{"formula": "GaPd₂Mg", "sg": "#123", "xc": "GGA-PBEsol", "lowest optical phonon at the zone centre (negative if imaginary) [cm⁻¹]": 117.4}
{"formula": "Ag₃Pd₅", "sg": "#65", "case": "+0.8% uniaxial strain along [010]", "xc": "GGA-PBEsol", "lowest optical phonon at the zone centre (negative if imaginary) [cm⁻¹]": 93.26}
{"formula": "Ga₂In₂PSb₃", "sg": "#8", "case": "at 3 GPa", "xc": "GGA-PBEsol", "lowest optical phonon at the zone centre (negative if imaginary) [cm⁻¹]": 30.18}
{"formula": "Zn₄PdPt₂", "sg": "#139", "xc": "HSE", "lowest optical phonon at the zone centre (negative if imaginary) [cm⁻¹]": 39.30}